Compound	Space group	Method	Result
LaCoAl4	Pmma	RPBE	DOS within ~0.4 eV of EF 0.288 states/eV per atom
AlAg3	Pm-3m	DFT (PBEsol)	isotropically averaged Drude plasma energy 8.421 eV; orientation-averaged ρλ product 8.634 10⁻¹⁶ Ω m²